First-principles data

regular Si atom (as a self-trapping site) near the interface of SiO2 on Si(110), 4.4 Å into the amorphous SiO2 from interface 1, at a site bonded to 4 O, Fermi level at the VBM of Si by HISS (remark: one site in one model; not checked against measurements) => formation energy for charge 0 with the neutral as-built site as zero 0.00 eV
regular Al atom (as a self-trapping site) near the interface of amorphous Al2O3 on amorphous InGaZn4O7, 2.2 Å into the amorphous Al2O3 from interface 2, at a site bonded to 4 O, Fermi level at the VBM of amorphous InGaZn4O7 by DFT-HSE06 (remark: one site in one model; not checked against measurements) => formation energy for charge 0 with the neutral as-built site as zero 0.00 eV